{"formula": "4H-silicon carbide", "case": "defect pair of C on the Si site and a Cl substitutional on C, 4H polytype, charge +2, spin 1/2, on the hexagonal site of Si and the quasi-cubic site of C, about Cs symmetry, nucleus: Cl with 3 Si at 2.22 to 2.27 Å and 1 C at 2.53 Å, part of the defect, 2.53 Å from the atom with the most spin", "xc": "PBEsol on HSE06 geometries", "remark": "the isotropic part lacks core polarization; in a test radical the isotropic part was over 25% off the all-electron value", "³⁵Cl isotropic hyperfine coupling constant [MHz]": 66.9, "³⁵Cl dipolar hyperfine constant T (A∥ = a_iso + 2T) [MHz]": 0.92}